Task: estimate the diffusion Monte Carlo on cohesion (with LDA's fixed nodes, against r2SCAN+rVV10) result for chlorine trifluoride [Pnma].
Answer: diffusion Monte Carlo correction to the cohesive energy -0.26 eV atom⁻¹

Q: What does diffusion Monte Carlo on cohesion (with LDA's fixed nodes, against r2SCAN) give for PbFCl-type strontium fluorochloride?
A: The diffusion Monte Carlo correction to the cohesive energy is 0.02 eV atom⁻¹.

Task: estimate the diffusion Monte Carlo on cohesion (with LDA's fixed nodes, against r2SCAN) result for SrCa₄(PO₄)₃F [P2₁/m].
Answer: diffusion Monte Carlo correction to the cohesive energy -0.06 eV atom⁻¹

Q: What does diffusion Monte Carlo on cohesion (with LDA's fixed nodes, against r2SCAN) give for Li₂CaSiSe₄ [I4̄2m]?
A: The diffusion Monte Carlo correction to the cohesive energy is 0.05 eV atom⁻¹.

Q: What does diffusion Monte Carlo on cohesion (with LDA's fixed nodes, against r2SCAN) give for Sc₂TeS₂ [Immm]?
A: The diffusion Monte Carlo correction to the cohesive energy is -0.06 eV atom⁻¹.

Task: estimate the diffusion Monte Carlo on cohesion (with LDA's fixed nodes, against r2SCAN) result for Sr₃As₄ [Fdd2].
Answer: diffusion Monte Carlo correction to the cohesive energy -0.11 eV atom⁻¹

Q: What does diffusion Monte Carlo on cohesion (with LDA's fixed nodes, against r2SCAN) give for Ba₂O(SO₄) [I4/mcm]?
A: The diffusion Monte Carlo correction to the cohesive energy is -0.11 eV atom⁻¹.

Task: estimate the diffusion Monte Carlo on cohesion (with LDA's fixed nodes, against r2SCAN) result for Ba₂MgO₃ [Fddd].
Answer: diffusion Monte Carlo correction to the cohesive energy -0.13 eV atom⁻¹